clean (001) surface of C54-phase TiSi2 compared with an amorphous HfO2 surface bearing 6.7 OH/nm², initial uptake of MoO2Cl2 after the inhibitor acetylacetone (enol) (100 Pa; a full layer wherever it stays), precursor partial pressure 10 Pa | transition-state theory on rev-vdW-DF2//r2SCAN+rVV10 (no better than guessing on published processes) (remark: this method missed its lab check on sticking probabilities; first steps on ideal surfaces, not a film's selectivity; one patch of a glass that a learned potential made; the limits are for a further step that takes 1 s or no time; the slab has a lower form; this approach missed its lab check on selectivity; uptake on HfO2 is rough; uptake on TiSi2(001) is rough) | lower limit of log10 of the uptake rate on TiSi2(001) over that on HfO2 at 250 °C 6.0 | upper bound on log10(r_TiSi2(001)/r_HfO2) at 250 °C 9.7